First-principles data

Formula & Space group & Case & measured & Functional & Result \\
\hline
Li$_{2}$MgMn$_{3}$O$_{8}$ & R$\bar{3}$m, No. 166 & neutral O vacancy (next to 1 Li and 3 Mn), 28-atom cell & - & PBEsol & calculated widest gap near the Fermi level 0.296 eV; calculated gap between filled and empty levels 0.000 eV \\
TaTi$_{4}$C$_{5}$ & R$\bar{3}$m, No. 166 & N incorporated on the C sublattice (site 2 of 3), 6.67% N & - & r²SCAN+rVV10 & density of states within about 0.4 eV of the Fermi level 0.222 states/eV per atom \\
TaW3Mo & Fmm2 & - & - & EAM (force field) & bulk modulus 276 GPa \\
TiTaSi$_{4}$ & F222, No. 22 & neutral Ti antisite on the Ta site, 36-atom cell & - & PBEsol & mean outward shift of the defect site's first shell of neighbours -0.026 Å; largest shift of a host atom 0.049 Å \\
NaNO2 & Imm2 & - & refractive index = 1.4125 (single crystal, at 576.2 nm, middle principal value) & PBE & mean electronic relative permittivity 2.206; long-wavelength refractive index (mean over directions) 1.485 \\
InGaPAs & Pmn2$_{1}$, No. 31 & (100) face, 6.2 Å film & - & LDA & electron affinity 4.76 eV \\
monoclinic Bi1 Ge1 Sb1 Te4 & #11 & two-dimensional crystal, number of layers: 2 & - & LDA & ionization energy 4.86 eV \\
Ta$_{3}$Nb & Cmmm, No. 65 & - & - & PBE & density of states within about 0.2 eV of the Fermi level 1.440 states/eV per atom; mean Fermi velocity 4.445 10⁵ m/s \\